Computed values

Crystal	Functional	Remark	d_min(C–W), adsorbate C to surface W [Å]	Length of the W–C bond in the adsorbed state [Å]	Length of the W–H bond in the adsorbed state [Å]
W(C6H6)(ads) on W(110)	rev-vdW-DF2	an adsorbate's ring lies on the surface, and has nearly left its metal	2.20	2.46	2.15